Simulation summary

gas-phase electron–WHCl₂ collision process yielding the WCl₂⁺ fragment ion, a neutral H atom and 2 free electrons by PBE0-D3(BJ)//ωB97X-D3(BJ) (remark: not checked against measurements) => thermodynamic threshold energy at 0 K 10.90 eV
amorphous Ga2O3, O atom (neighbours Ga at 1.89 Å (which has 5 O), Ga at 1.89 Å (4 O), Ga at 1.94 Å (4 O); 2.77 Å from the defect) at an O vacancy (charge +1; the missing O was bonded to 3 Ga; nearest metals Ga at 1.7 Å, Ga at 2.1 Å, Ga at 2.4 Å, Ga at 2.6 Å and Ga at 3.3 Å) by r2SCAN meta-GGA (remark: a learned potential made the glass; this form is never the stable one in HSE06) => s-like net spin within the atom's PAW radius 0.008 electrons, p spin population ρp inside the atom's PAW sphere 0.052 electrons
In(OH)₂(H₂O)-PH₂ + Cl₂ reaction in water (In–P bond oxidation, cluster model of InP), explicit solvation by 3 extra waters, 1 molar etchant, oxidation in more than one elementary step by ωB97M-V/SMD//B3LYP-D4 (remark: this method missed its lab check; in ωB97M-V/SMD it lies below a neighboring minimum, so is no barrier from that side; includes the metal's uptake of water; the metal may hold too few waters) => Gibbs energy of the first transition state relative to the separated reactants (P-Cl forms and Cl-Cl breaks, 25 °C) 4.5 kJ/mol
dissociation step *CH₂NH → *CH₂ + *NH on the (101̄1) facet of Ru by r2SCAN+rVV10//rev-vdW-DF2 (remark: not checked against measurements) => reaction energy with each species adsorbed separately -0.86 eV
surface-hydroxylated m-HfO₂(1̄11) (2.3 OH_t and 2.3 OH_br per nm²), N atom (bonded to 2 C, and to Hf of the surface) of intact adsorbed pyridine, θ = 0.76 nm⁻² by r2SCAN+rVV10 => smallest bonded N–C distance 1.34 Å, longest N-C bond distance 1.35 Å, adsorbate–surface N–Hf bond length 2.41 Å, height above the topmost non-hydrogen atom of the adsorbate-free surface 0.7 Å
InGaZnO₄ in a low-density amorphous state at 4.75 g/cm³, O atom (bonded to 2 Ga; to 3 Ga without the defect; 2.38 Å from the defect) at an O vacancy (charge 0; the missing O was bonded to 1 In and 2 Ga; nearest metals In at 1.6 Å, Ga at 1.6 Å, Ga at 2.5 Å, Ga at 3.3 Å and Ga at 3.6 Å) by r2SCAN meta-GGA (remark: not checked against measurements; a learned potential made the glass; includes a lasting rearrangement of the glass; with the core hole its sign may differ) => initial-state ΔBE(O 1s) vs. the O mean in the defect-free film -0.13 eV, initial-state oxygen 1s core-electron binding energy minus that of the same atom without the defect -0.69 eV
adatom of Ge on free-standing puckered monolayer GeS by r2SCAN+rVV10 => q at EF = E_VBM + Eg/2 0.00 e
an intermediate of the gas-phase oxidative addition Ir(EtCp) + CH4 → IrH(EtCp)(CH3), triplet, with both the old and the new bonds by PW6B95-D3(BJ)//ωB97X-D3(BJ) (remark: not checked against measurements; strong spin-orbit coupling is left out) => relative enthalpy at 298 K (vs. separated reactants) -71.4 kJ mol⁻¹
the aqueous cleavage of the Si-N bond of SiCl(OH)2-NHSiH3 (a cluster model of nitride with leftover Cl) by water (helped by H3PO4), 3 further explicit waters, etchant at 1 mol/L, associative path by PBE0-D3(BJ)/SMD//B3LYP-D4 (remark: this method missed its lab check; ωB97M-V's Si-N barriers are far below those from measured etch rates) => Gibbs free energy of activation ΔG‡ at 25 °C for the greatest climb from the reactants or any previously reached minimum 45.0 kJ mol⁻¹, log10 of the Eyring rate constant per bond (s⁻¹) at 25 °C and 1 M etchant 4.9
gas-phase dissociative electron attachment e⁻ + C6F12O → (CF3)2CFCO⁻ (as loosely held pieces) + C2F5, parent molecule: perfluoro(2-methyl-3-pentanone) by r2SCAN-D4//ωB97X-D3(BJ) (remark: not checked against measurements) => thermodynamic threshold energy at 0 K 0.73 eV
reaction Ni(tmeda)Cl2(g) + [Al(N(CH3)2)3]2(g) → Ni(s) + 2 Al(N(CH3)2)2Cl(g) + tmeda(g) + 2 CH3NCH2(g) + H2(g), tmeda: tetramethylethylenediamine by ωB97M(2) with measured sublimation enthalpies (remark: the same calculation in ωB97M-V missed its lab check) => change in enthalpy on reaction, ΔH, at 298 K 3.95 eV
reaction 1/2 Rh(s) + H2O2(g) → 1/2 RhO2(s) + H2O(g) by optB88-vdW//rev-vdW-DF2 (remark: not checked against measurements) => electronic energy change of the reaction, ΔE -2.54 eV, ΔG_rxn (200 °C, each gas at 1 bar) -2.41 eV, ΔG_rxn (300 °C, each gas at 1 bar) -2.38 eV, ΔG_rxn (400 °C, each gas at 1 bar) -2.35 eV
a 4-atom Pt cluster on Cu(100), unreacted with the surface by RPBE (remark: the same calculation in r2SCAN+rVV10 missed its lab check; a larger cell may hold a lower, longer shape) => energy of the heaped or upright form less the flat-lying form 1.21 eV
perovskite SrTiO3 with 4 Ba for Sr in 8 formula units, one quasi-random cell, (001) film at +1% biaxial strain, space group Ama2, pseudocubic axes a ≤ b, single domain at 0 K and fixed strain by DFT-LDA (remark: the same calculation in r2SCAN+rVV10 missed its lab check; for one orientation of the dopants; the cell is polar, so this may be a frozen ferroelectric's response; omits the quantum motion that keeps real SrTiO3 non-polar) => large-signal out-of-plane permittivity over ±1 MV/cm 150, out-of-plane ΔP at 1 MV/cm 13.16 μC/cm2, dielectric energy storage density under a field of 1 MV/cm perpendicular to the film 5.65 J/cm³
electron-induced cleavage of a free Mo(CO)₄(OH₂) molecule into neutral Mo(CO)₃(OH₂), the CO⁺ fragment ion and 2 outgoing electrons by ωB97M-V//ωB97X-D3(BJ) (remark: not checked against measurements) => thermodynamic threshold energy at 0 K 15.65 eV
amorphous InGaZnO_x (In/Ga/Zn molar ratio 1/1/2), O atom (bonded to 2 Ga and 1 Zn; 3.65 Å from the defect) at interstitial H (charge -1; as a hydroxyl; nearest metals Zn at 2.3 Å, Zn at 2.3 Å, Ga at 2.5 Å, Ga at 2.8 Å and In at 3.0 Å) by r2SCAN meta-GGA (remark: not checked against measurements; a learned potential made the glass; metals trap two of the electrons, and in HSE06 such forms are almost never as stable as charge +1; without the cell's charged background, about 0.2 eV higher per unit of positive charge; with the core hole its sign may differ) => initial-state ΔBE(O 1s) vs. the O mean in the defect-free film -0.12 eV, initial-state oxygen 1s core-electron binding energy minus that of the same atom without the defect -0.05 eV